Relaxed structures from a DFT study of the reaction Rh(EtCp)(cod)* → Rh(cyclo[C(CHCH3)CHCHCHCH])(cod)* + H* on Rh(111) precovered with 7.6 O per nm²

They can include metastable forms and reference structures, such as a clean host or a free molecule. Learned potentials proposed many of the starting structures, and made any amorphous part.

A slab (O12Rh100), relaxed in rev-vdW-DF2 with the first 50 atoms held:
112
Lattice="13.4753 0 0 -6.7377 11.67 0 0 0 27.5" pbc="T T F"
Rh 0 1.556 6
Rh 2.695 1.556 6
Rh 5.39 1.556 6
Rh 8.085 1.556 6
Rh 10.78 1.556 6
Rh -1.347 3.89 6
Rh 1.348 3.89 6
Rh 4.043 3.89 6
Rh 6.738 3.89 6
Rh 9.433 3.89 6
Rh -2.695 6.224 6
Rh 0 6.224 6
Rh 2.695 6.224 6
Rh 5.39 6.224 6
Rh 8.085 6.224 6
Rh -4.043 8.558 6
Rh -1.347 8.558 6
Rh 1.348 8.558 6
Rh 4.043 8.558 6
Rh 6.738 8.558 6
Rh -5.39 10.892 6
Rh -2.695 10.892 6
Rh 0 10.892 6
Rh 2.695 10.892 6
Rh 5.39 10.892 6
Rh 1.348 0.778 8.2
Rh 4.043 0.778 8.2
Rh 6.738 0.778 8.2
Rh 9.433 0.778 8.2
Rh 12.128 0.778 8.2
Rh 0 3.112 8.2
Rh 2.695 3.112 8.2
Rh 5.39 3.112 8.2
Rh 8.085 3.112 8.2
Rh 10.78 3.112 8.2
Rh -1.347 5.446 8.2
Rh 1.348 5.446 8.2
Rh 4.043 5.446 8.2
Rh 6.738 5.446 8.2
Rh 9.433 5.446 8.2
Rh -2.695 7.78 8.2
Rh 0 7.78 8.2
Rh 2.695 7.78 8.2
Rh 5.39 7.78 8.2
Rh 8.085 7.78 8.2
Rh -4.043 10.114 8.2
Rh -1.347 10.114 8.2
Rh 1.348 10.114 8.2
Rh 4.043 10.114 8.2
Rh 6.738 10.114 8.2
Rh 5.384 0 10.34
Rh -1.35 6.997 10.347
Rh 0 0.011 10.355
Rh 8.081 0.009 10.357
Rh 1.332 2.341 10.357
Rh 4.037 2.346 10.355
Rh 6.75 2.344 10.382
Rh 9.448 2.337 10.366
Rh 12.111 2.349 10.385
Rh -0.004 4.684 10.367
Rh 2.682 4.675 10.38
Rh 5.396 4.659 10.361
Rh 8.094 4.677 10.364
Rh 10.776 4.668 10.41
Rh 1.348 6.996 10.385
Rh 4.05 6.998 10.363
Rh 6.72 7.008 10.378
Rh 9.427 6.986 10.38
Rh -5.384 9.331 10.359
Rh -2.697 9.32 10.375
Rh -0.003 9.331 10.383
Rh 2.689 9.341 10.371
Rh 5.391 9.337 10.384
Rh -4.056 11.663 10.354
Rh 4.048 11.66 10.355
Rh 2.722 1.527 12.517
Rh 5.342 1.546 12.52
Rh -2.711 10.93 12.518
Rh -0.07 10.93 12.514
Rh 0.061 1.565 12.632
Rh 4.006 3.807 12.578
Rh 1.354 3.881 12.567
Rh 9.45 3.877 12.614
Rh 8.088 6.195 12.627
Rh -4.034 8.606 12.606
Rh 1.366 8.641 12.626
Rh 4.043 8.591 12.569
Rh 6.674 8.564 12.647
Rh -5.335 10.928 12.591
Rh 2.66 10.89 12.558
Rh 5.387 10.859 12.649
Rh 8.018 1.519 12.658
Rh 10.752 1.553 12.666
Rh 6.715 3.826 12.653
Rh -1.383 3.858 12.676
Rh -2.745 6.206 12.698
Rh 0.009 6.232 12.713
Rh 2.646 6.188 12.676
Rh 5.345 6.214 12.667
Rh -1.361 8.628 12.667
O 12.14 0.774 13.826
O 6.714 5.42 13.841
O 8.065 7.791 13.807
O 2.759 7.854 13.84
O 6.829 10.171 13.844
O 9.363 0.658 13.863
O 0.104 3.135 13.86
O 8.132 3.111 13.855
O 3.974 5.289 13.852
O -1.386 5.409 13.885
O -2.729 7.849 13.863
O 0.026 7.885 13.854
